We ran HISS on a (11$\bar{2}$0)-oriented surface of Ir$_2$BiO$_6$ (P$\bar{3}$1m) (10.6 Å film) (remark: not the ground state; doubtful) and found that its electron affinity is 5.58 eV.
When Mn on the Ni site (Mn$_{Ni}$) (4-fold site) in CuCo$_3$Ni$_2$S$_8$ (R3m) (1 in 4) is calculated with LDA (remark: doubtful: it includes the strain energy of another functional's geometry), the substitution energy is 0.36 eV.
When As substituting for Cu in L12 PdCu3 (Pm-3m) (16.7% As) is calculated with r2SCAN+D3(BJ), the density of states within about 0.4 eV of the Fermi level is 0.346 states/eV per atom.
When Ti on the Ge site (Ti$_{Ge}$) in germanium(IV) selenide (I$\bar{4}$2d) (1 in 16) is calculated with r2SCAN, the lattice constant a is 5.949 Å, the lattice constant c is 9.580 Å, the mean distance from the doped site to its 4 nearest neighbours is 2.403 Å and the change in volume per atom is 0.178 %.
We ran r2SCAN on C substituting for N (site 2 of 7) in YSc5AlN7 (Cm) (1 in 14) and found that its lattice constant a is 14.11 Å, its lattice constant b is 3.195 Å, its lattice constant c is 7.875 Å, its mean distance from the doped site to its 6 nearest neighbours is 2.289 Å and its change in volume per atom is 1.379 %.
We ran r2SCAN on a (100)-oriented surface of Pd$_2$AgSn$_8$ (C2/m) (8.2 Å film) and found that its theoretical band gap is 0.00 eV.
We ran rVV10 on a sheet of BiTe2 (C2/m) (2 layers) and found that its cleavage energy is 0.52 J/m2.
When a (101)-oriented surface of Fe$_2$PtAl$_3$ (P4/mmm) (11.0 Å film) is calculated with PBEsol, the density of states within about 0.2 eV of the Fermi level is 0.720 states/eV per atom and the largest spin moment on one atom is 2.647 μB.
We ran r2SCAN+SOC on Ti on the Hf site (Ti$_{Hf}$) (6-fold site) in Hf$_5$Si$_4$ (P4$_1$2$_1$2) (1 in 20) (remark: doubtful: it includes the strain energy of another functional's geometry) and found that its substitution energy is -0.12 eV.
When a (11$\bar{2}$0)-oriented surface of Sc$_2$SbS (R3m) (9.3 Å film) is calculated with HSEsol, the work function is 3.90 eV.
When a neutral Sr vacancy defect (Vac$_{Sr}$) (next to 12 Sr) in Sr$_3$Ca$_5$ (R$\bar{3}$m) (32-atom cell) is calculated with r2SCAN+D3(BJ), the density of states within about 0.4 eV of the Fermi level is 1.119 states/eV per atom.
When a (11$\bar{2}$0)-oriented surface of KCdSbCl$_6$ (P312) (10.3 Å film) is calculated with N12-SX, the electron affinity is 3.22 eV.